Computed values

Task: estimate the SG4 result for Sc2PSe in Pmmn, no. 59.
Answer: average DOS within approximately ±0.4 eV of the Fermi level 0.377 states/eV per atom

Task: estimate the TASK result for WMoGe2 in P-6m2, no. 187.
Answer: average DOS within approximately ±0.2 eV of the Fermi level 0.294 states/eV per atom and average electron speed at the Fermi level 4.663 10⁵ m/s

Q: What does HSE06 give for Ag2Zn2AlGaTe6 in P1, no. 1 (remark: doubtful)?
A: The harmonic average of the effective mass of holes over crystal directions is 0.610 m_0.

Q: What does r2SCAN+D3(BJ)-ATM give for a neutral mercury-on-sulfur antisite (Hg_S) (site 5 of 6) in Cd4HgZnS6 in P3m1, no. 156 (supercell size: 36 atoms, reference: pure elements)?
A: The energy of formation is 4.28 eV.

Q: What does r2SCAN+SOC give for PtAgGa2 in Pmc21 (remark: doubtful)?
A: The average DOS within approximately ±0.4 eV of the Fermi level is 0.246 states/eV per atom.

Q: What does vdW-DF3-opt1 give for a neutral Ru vacancy (site 1 of 3) in Ta5NbW3Ru3 in Pm (24-atom cell) (remark: doubtful: the average over energy may be far from the value at the Fermi level itself, and can even change the other way)?
A: The average DOS within approximately ±0.4 eV of the Fermi level is 0.519 states/eV per atom.

Q: What does PBEsol give for BaCaPt2Ga2 in P-3m1 (remark: without LO-TO splitting)?
A: The highest Γ-point phonon frequency is 221 cm-1.

Task: estimate the HSE06 result for the neutral iodine vacancy (V_I) (next to 3 Ge) in a sheet of SrGe2I6 (27-atom host supercell).
Answer: EA 4.13 eV

Task: estimate the r2SCAN result for the (100) surface of LaGaAl3 in I4mm (4.3 Å film).
Answer: avg. NN distance rNN 2.761 Å, vertical distance between the film's topmost and bottommost nuclei 2.398 Å and separation of the closest pair of atoms 2.620 Å

Q: What does HSE06 give for the (11-20) surface of HfZrTi2N4 in R-3m (6.2 Å film)?
A: The computed electronic band gap is 0.00 eV.

Q: What does PBEsol give for substitutional gadolinium on the yttrium site (Gd_Y) in YTaN2 in P63/mmc, no. 194 (1 out of 8)?
A: The average DOS within approximately ±0.4 eV of the Fermi level is 0.061 states/eV per atom, the near-EF spin polarization is -1.29 %, the net magnetic moment of the simulation cell (spin only) is 7.012 μ_B and the largest atomic spin magnetic moment is 6.794 μ_B.

Task: estimate the rVV10 result for As substituting for Te in MgTe in R-3m (1 in 14).
Answer: ΔE_sub 1.64 eV

Q: What does r2SCAN give for the neutral bismuth vacancy (V_Bi) in indium bismuthide in I4/m, no. 87 (24-atom host supercell)?
A: The mean outward NN displacement Δr around the defect is 0.079 Å and the max. displacement of host atoms is 0.395 Å.

Task: estimate the HSE06 result for a neutral V vacancy (site 1 of 2) in HfV3C4 in R-3m (32-atom cell, from the pure elements) (remark: doubtful: it includes the strain energy of another functional's geometry).
Answer: energy of formation 6.25 eV

Task: estimate the PBEsol result for In2B4SbAs5 in Cm, no. 8.
Answer: computed electronic band gap 0.00 eV

Q: What does r2SCAN give for substitutional rhodium on the molybdenum site (Rh_Mo) in MoIr3 in P63/mmc, no. 194 (1 out of 6)?
A: The unit cell dimension a is 5.502 Å, the c-axis length is 4.380 Å, the mean dopant-site bond length (CN = 12) is 2.741 Å and the lattice volume change on a per-atom basis is -0.215 %.

Task: estimate the PBEsol result for a (010)-oriented TiAl2 surface in Pmmn, no. 59 (slab thickness = 5.6 Å).
Answer: surface formation energy 1.67 J m-2

Task: estimate the PBEsol result for Ni substituting for Pt (site 1 of 4) in V2Pt9Ag in P4/mmm (1 in 18) (remark: doubtful).
Answer: net magnetic moment of the simulation cell (spin only) 1.098 μ_B

Q: What does r2SCAN give for substitutional silicon on the oxygen site (Si_O) (next to 3 Ga) in IGZO in R3m, no. 160 (1 out of 28)?
A: The ΔE_sub is 6.81 eV.

Task: estimate the r2SCAN result for substitutional gold on the cobalt site (Au_Co) in TiVMoCo in P4mm, no. 99 (1 out of 8).
Answer: average DOS within approximately ±0.4 eV of the Fermi level 0.902 states/eV per atom

Q: What does MACE-MPA-0 (machine-learned potential) give for Cu4CrFeSn2S8 in I-4m2, no. 119?
A: The bulk modulus B0 is 62 GPa.

Q: What does HSE06 give for substitutional indium on the gold site (In_Au) (site 2 of 3) in La2Au4AgGa3 in C222, no. 21 (1 out of 12)?
A: The average DOS within approximately ±0.4 eV of the Fermi level is 0.449 states/eV per atom.

Task: estimate the PET-OMat-S (machine-learned potential) result for a neutral Lu vacancy in LuB2C in Pbam (32-atom cell, from the pure elements).
Answer: energy of formation 4.02 eV

Task: estimate the HISS result for the neutral tantalum vacancy (V_Ta) in TaNbFe2B2 in Amm2, no. 38 (30-atom host supercell).
Answer: average DOS within approximately ±0.4 eV of the Fermi level 0.213 states/eV per atom, near-EF spin polarization -10.82 %, net magnetic moment of the simulation cell (spin only) 25.75 μ_B and largest atomic spin magnetic moment 3.165 μ_B

Task: estimate the r2SCAN result for Zn substituting for Al in Ag5Al in Pmmn (1 in 4).
Answer: mean dopant-site bond length (CN = 12) 2.868 Å and lattice volume change on a per-atom basis -0.194 %

Task: estimate the SevenNet-0 (machine-learned potential) result for TiNb3CN3 in R3m, no. 160.
Answer: Hill shear modulus 87.17 GPa, Hill-averaged Young's modulus 237.2 GPa, second-order elastic constant C11 412.8 GPa, second-order elastic constant C12 223.0 GPa, second-order elastic constant C13 238.3 GPa and second-order elastic constant C33 340.5 GPa

Task: estimate the r2SCAN+SOC result for the neutral tantalum vacancy (V_Ta) in TiTa2Nb6 in C2/m, no. 12 (36-atom host supercell).
Answer: average DOS within approximately ±0.4 eV of the Fermi level 1.326 states/eV per atom

Task: estimate the TM result for In substituting for W (site 1 of 2) in SnW2MoS8 in Pmm2 (1 in 4) (remark: doubtful: it includes the strain energy of another functional's geometry).
Answer: ΔE_sub 3.78 eV

Task: estimate the ωB97X result for substitutional aluminum on the germanium site (Al_Ge) in K2Cu2GeS4 in P2/c, no. 13 (1 out of 4) (remark: doubtful).
Answer: computed maximum gap around the Fermi energy 4.724 eV
In the lab, undoped K2Cu2GeS4 (monoclinic) shows a band gap of 2.3 eV (single crystal).

Task: estimate the SevenNet-l3i5 (machine-learned potential) result for a (110)-oriented VPd surface in P4/mmm, no. 123 (slab thickness = 7.5 Å).
Answer: surface formation energy 1.95 J m-2

Task: estimate the PBEsol result for substitutional cadmium on the magnesium site (Cd_Mg) in MgRhZn in I4mm, no. 107 (1 out of 9).
Answer: average DOS within approximately ±0.4 eV of the Fermi level 0.295 states/eV per atom

Q: What does AM05 give for substitutional silicon on the boron site (Si_B) (site 1 of 2) in InAl3B2As6 in P1, no. 1 (1 out of 4) (remark: doubtful: it includes the strain energy of another functional's geometry)?
A: The ΔE_sub is -1.02 eV.